Computed values

Calculations on the band of the skeletal bend at N bonded to two C and Hf (mixed with the skeletal bend at Hf bonded to three N and Si; Hf-N stretch of N bonded to two C and Hf; the lower in wavenumber of 2 such; one mode per cell) at the reacting site after the step Si-H* + Hf(NEtMe)4 → Si-Hf(NEtMe)3* + HNEtMe on (2×1)-reconstructed Si(100) surface with each dimer atom capped by a single H (in-plane cell area of 1.2 nm²) with r2SCAN+rVV10 (remark: not checked against measurements; this method's intensities are noisy on Si and Ge, and weak ones by twofold or more; the product may have lower forms) yield a per-cell infrared absorption intensity for light polarized normal to the surface of 1.5 km/mol.

Calculations on the band of the Si-O stretch of O bonded to Hf and Si (mixed with the Hf-O stretch of O bonded to Hf and Si; one mode per cell) at the reacting site before the step O-HfCl3* + H2O → O-HfCl2(OH)* + HCl (earlier: HfCl4 binds at O-H and loses Cl as HCl) on low-cristobalite SiO₂(101) (single-silanol coverage: 4.9 nm⁻²) (in-plane cell area of 1.6 nm²) with PBEsol (remark: not checked against measurements) yield a per-cell infrared absorption intensity for light polarized normal to the surface of 320 km/mol.